First-principles data

Compound & Symmetry & System & Method & Remark & Result \\
\hline
nitrogen vacancy located in the (21-30) 180° domain wall of wurtzite-structure AlN & - & an IDB* with a kink every 2½ cells, whose step moves those kinks, charge +1, one defect per 82 Å² of wall & HSE06 on r2SCAN+rVV10 geometries & not checked against measurements & activation energy for motion of an equal area of pristine domain wall 1.011 eV \\
low-density amorphous InGaZnO4 (5.24 g/cm³) & - & O atom (bonded to 1 In, 1 Ga and 1 Zn; 2.77 Å from the defect) at an O vacancy holding two H (charge +2; as one H on metal and a hydroxyl; the missing O was bonded to 2 Ga and 2 Zn; nearest metals Ga at 1.8 Å, Ga at 1.9 Å, Zn at 2.6 Å, Zn at 3.4 Å and Zn at 3.6 Å) & r²SCAN & such values missed their lab check; a learned potential made the glass; includes a lasting rearrangement of the glass & oxygen-17 quadrupolar coupling C_Q 5.38 MHz; EFG tensor asymmetry 0.84 \\
thermal ALD of PtSi on Si-terminated PtSi(011) (axes b < a < c) from PtF6, then SiH3CH3 & - & doses: 10 Pa for 2 s then 100 Pa for 10 s, with 5 s purges & a mean-field microkinetic model on rev-vdW-DF2 (worse than guessing on published processes) & this model missed its lab check; some by-products' volatility is assumed; saturation is unsure, as dense layers rebuild the surface; rests on which adsorbates are assumed to crowd each other; the film may be impure; by-products leave only because the model's crowding weakens their binding; a dose's limit may be the assumed depth at some temperatures & lowest deposition temperature within the ALD window, scanned from 50 to 400 °C 250 °C; upper temperature limit of the ALD window (scanned from 50 to 400 °C) 400 °C \\
InF3(01-12) & - & reaction InBr3* → In vacancy + InBr3(g) at a top In atom (originally bonded to 6 F), 1.17 nm² cell & rev-vdW-DF2//r2SCAN+rVV10 & not checked against measurements; a state may be metastable & E_des of the etch product 2.59 eV \\
isolated neutral Si–Mo diatomic system & - & lowest electronic state found, spin-unrestricted & scalar-relativistic r2SCAN & - & number of unpaired electrons (n_α − n_β) at r = 1.1 Å 2; number of unpaired electrons (n_α − n_β) at r = 1.2 Å 2; number of unpaired electrons (n_α − n_β) at r = 1.3 Å 4; number of unpaired electrons (n_α − n_β) at r = 1.4 Å 4; number of unpaired electrons (n_α − n_β) at r = 1.5 Å 4; number of unpaired electrons (n_α − n_β) at r = 1.6 Å 4 \\
EtSH adsorbed on hydroxylated monoclinic HfO2(001), with 7.6 bridging OH per nm² & - & coverage 0.95 per nm², intact & RPA+rSE@PBEsol//r2SCAN+rVV10 & not checked against measurements & adsorption energy E_ads (negative = exothermic) -0.93 eV \\
amorphous SiO2 with 4.1×10¹⁴ OH/cm² & - & reaction Ru(chd)(CO)3 → Ru(chd)(CO)2* + CO (Ru(chd)(CO)3 = tricarbonyl(1,3-cyclohexadiene)ruthenium) at a full inhibitor layer of butylphosphonic acid (bound by BuPO3H2 + OH* → PC4H10O3* + H2O; 3.4 per nm²), less one molecule per cell,, 1.45 nm² cell & rev-vdW-DF2//r2SCAN+rVV10 & not checked against measurements; from a constrained structure, not a true saddle; one patch of a glass that a learned potential made; the slab has a lower form & apparent activation energy relative to the separated reactants 1.57 eV; energy barrier with respect to the adsorbed state 2.29 eV; transition-state energy difference between the inhibited and uninhibited surfaces (inhibited − uninhibited, each at its best site) 0.58 eV \\
beta-Si3N4 & P63/m & interstitial H next to interstitial O, charge 0, spin 1/2, about C1 symmetry & DD-PBE0 on HSE06 geometries & this charge is never the stable one & integrated spin density summed over all H sites 0.02 electrons; integrated spin density summed over all N sites 0.39 electrons; integrated spin density summed over all O sites 0.60 electrons; integrated spin density summed over all Si sites -0.01 electrons \\
wurtzite-phase Al0.67Sc0.33N(0001) layer between two platinum (111) contacts held at the same potential & - & 8 cation planes thick, ordered alloy with zigzag chains of the rarer cation, fcc Pt strained to fit the film, abrupt single-domain model, with Si in place of all the outermost cations at its top interface, polarized away from the top interface & HSE06 band edges on the r2SCAN+rVV10 line-up & this method missed its lab check & n-type SBH (polarization away from the interface) 2.08 eV; n-type Schottky barrier with polarisation pointing towards the interface 2.45 eV; hole Schottky barrier height with polarization pointing away from the interface 2.02 eV; hole injection barrier at the electrode to which the polarization points 1.64 eV \\
an O vacancy in a stack of monoclinic HfO2(010) between Pt(111) electrodes & - & 2.1 Å from the electrode's outer plane at interface 1, at a site bonded to 2 Hf + 1 Pt, 9.4×10¹³ per cm² & GGA-PBEsol & one site in one model; not checked against measurements & ΔE_f at the gate-electrode Fermi level, O2 molecules as reference 2.59 eV; ΔE(O at this site → O interstitial inside the metal electrode), negative if downhill 3.68 eV; ΔE_seg of O from this site to the nearer interface (negative = favourable) 0.07 eV \\
cleavage of the Se(SiH3)–SiH3 bond in gas-phase Se(SiH3)2 & - & - & B2GP-PLYP-D3(BJ)//ωB97X-D3(BJ) & not checked against measurements & energy required to break the bond at T = 0 K 3.26 eV \\
amorphous 3:1:1 indium-gallium-zinc oxide & - & In atom (bonded to 6 O at 2.08 to 2.32 Å), defect-free, quenched sample 4 & r2SCAN with semicore states & such values missed their lab check, which had only other elements; a learned potential made the glass & nuclear quadrupole interaction constant C_Q(¹¹⁵In) 201 MHz \\